Calculated properties

| crystal | space group | system | functional | result |
|---|---|---|---|---|
| WSi2 | I4/mmm | C11b structure, in shear on (001) along [100], other stresses relaxed | r2SCAN meta-GGA | strain energy at 21% shear strain 374.6 meV atom⁻¹ |
| Ta(CH3)2Cl2(ads) → Ta(CH3)Cl2(ads) + CH3(ads) on Al3Ta(110) with Al termination | - | - | RPBE//rev-vdW-DF2 | activation barrier relative to the adsorbed reactant 0.50 eV |